DFT results

| Compound | Space group | Case | measured | Theory | Remark | Result |
|---|---|---|---|---|---|---|
| V₃Ag₂ | I4/mmm | (110) slab, 8.5 Å film | - | r²SCAN+SOC | - | density of states N(E) averaged over approximately EF ± 0.2 eV 0.775 states/eV per atom |
| ScInN₂ | P3m1 | Sc-site Pb (site 1 of 3), 1 in 9 | - | AM05 | doubtful: the moment doesn't fit the electron count, so bands are partly filled on this k-mesh | computed widest gap in the density of states around EF 0.542 eV; computed E_gap (HOMO-LUMO) 0.000 eV |
| LaSnO | P4/nmm | - | - | r2SCAN | - | a-axis lattice constant 4.088 angstrom; c-axis lattice parameter 8.419 angstrom; ρ 6.457 g/cm^3; average nearest-neighbor distance 2.625 angstrom; minimum distance between any two atoms 2.374 angstrom |
| CoFe₂Se₄ | C2/m | (010) slab, 3.5 Å film | - | PBEsol | doubtful | work function 4.8 eV |
| PdCo2Ge2 | P4/mbm | (100) surface, 6.8 Å film | - | HSE06 | doubtful: it includes the strain energy of another functional's geometry | surface formation energy 0.5 J/m^2 |
| SrPtZn | P6̄m2 | - | - | HSE06 | - | density of states N(E) averaged over approximately EF ± 0.4 eV 0.340 states/eV per atom |
| CrAs₂ | C2/m | (100) slab, 7.6 Å film | - | PBEsol+DMFT | - | largest lasting magnetic moment of any d shell in the paramagnetic regime 2.783 μ_B; maximum equal-time d-shell moment 3.195 μ_B |
| AgCuSn | F4̄3m | (110) slab, 10.7 Å film | - | PBEsol | - | surface formation energy 1.0 J/m^2 |
| RbAcIn₂Br₆ | R3 | In-site Hg (site 1 of 2), 1 in 6 | - | HSE06 | doubtful: it includes the strain energy of another functional's geometry | substitutional energy 1.4 eV |
| InVO₄-V | - | In-site Mn, 1 in 4 | - | LDA | - | total spin magnetic moment of the cell 4 μ_B; maximum atom-resolved spin moment 3.728 μ_B |
| TiAlN₂ | I4̄2d | neutral Al vacancy, 32-atom cell, from the pure elements | - | WC | doubtful: it includes the strain energy of another functional's geometry | E_f 2.1 eV |
| BaMg₂AsBi | Cm | - | - | r2SCAN | - | cell volume per atom 30 Å3/atom |
| ScBr₂I | C2/m | Sc-site Y, 1 in 8 | - | TM | doubtful: it includes the strain energy of another functional's geometry | substitutional energy -0.6 eV |
| Ra2TeF2 | I4/mmm | Sb substituting for Te, 1 in 5 | - | HSE06 | doubtful: the cell's symmetry or starting geometry may have kept it from a lower structure | computed E_gap (HOMO-LUMO) 0.000 eV |
| Ti4MoNi | P4/mmm | (110) surface, 4.4 Å film | - | r2SCAN | - | computed band-gap energy 0.0 eV |
| Y6FeSb2 | P-62m | - | - | LDA | - | density of states N(E) averaged over approximately EF ± 0.4 eV 1.105 states/eV per atom; maximum atom-resolved spin moment 0.006 μ_B |
| MnTe₂ | P3̄m1 | - | MnTe2 (cubic, Pa-3): ordered moment = 5 μB (for Mn, 4.2 K) | LDA | - | density of states N(E) averaged over approximately EF ± 0.4 eV 0.688 states/eV per atom; spin polarization P close to the Fermi level -6.84 %; maximum atom-resolved spin moment 3.373 μ_B |
| MnTi₂S₄ | C2/m | - | - | PET-OMat-S (machine-learned potential) | - | cell volume per atom 17 Å3/atom |
| Ti₆NO₂ | P3̄1m | (112̄0) slab, 10.2 Å film | - | PBEsol+U | - | computed band-gap energy 0.0 eV |
| Cr₅Rh | P4/mmm | (110) slab, 8.0 Å film | - | PBEsol | doubtful | density of states N(E) averaged over approximately EF ± 0.2 eV 1.143 states/eV per atom; spin polarization P close to the Fermi level 21.38 %; maximum atom-resolved spin moment 1.829 μ_B |
| Hf₅Ge₃N | P6₃/mcm | neutral interstitial C, 36-atom cell | - | HSE06 | - | density of states N(E) averaged over approximately EF ± 0.4 eV 0.291 states/eV per atom |
| BaCuZn₂ | R3̄m | - | - | PET-OMAD-S (machine-learned potential) | - | elastic stiffness c44 8.32 GPa; isotropic Poisson ratio (VRH) 0.327 |
| Ag₃Br₅ | C2/m | - | - | PBEsol | - | ΔHf -0.4 eV atom⁻¹ |
| NaCuBrI | P3m1 | - | - | HSE06 | - | a-axis lattice constant 4.450 angstrom; c-axis lattice parameter 7.434 angstrom; ρ 3.822 g/cm^3; average nearest-neighbor distance 2.620 angstrom; minimum distance between any two atoms 2.515 angstrom |
| phi-AgIn₂ | - | In-site Zr, 1 in 16 | - | PBEsol | - | substitutional energy 0.1 eV |
| K2Mo3As3 | P-6m2 | neutral H interstitial, 32-atom cell, from the pure elements | - | r2SCAN | - | E_f -0.6 eV |
| RuIn₂ | P4/mmm | - | - | PBEsol | - | density of states N(E) averaged over approximately EF ± 0.4 eV 0.475 states/eV per atom |
| D03 Fe₃Al | - | Al-site Sc, 1 in 8 | - | PBEsol | - | density of states N(E) averaged over approximately EF ± 0.4 eV 1.026 states/eV per atom; spin polarization P close to the Fermi level -20.30 %; total spin magnetic moment of the cell 46.03 μ_B; maximum atom-resolved spin moment 2.344 μ_B |
| TiNi₃Si₄ | Pmc2₁ | Si-site Sb (site 3 of 4), 12.5% Sb | - | TM | - | density of states N(E) averaged over approximately EF ± 0.4 eV 0.447 states/eV per atom |
| Ta5Mo4Pt | P4/mmm | (101) surface, 12.6 Å film | - | HISS | doubtful: the cells may differ in a second way, such as a distortion that only some of them made, so their differences needn't come from the stated change | work function 3.7 eV |
| RbCrI₃ | C2/m | (100) slab, 13.6 Å film | - | PBEsol | - | work function 3.6 eV |
| Ta3NbCr4B8 | Cm | - | - | PBEsol | - | cell volume per atom 10 Å3/atom |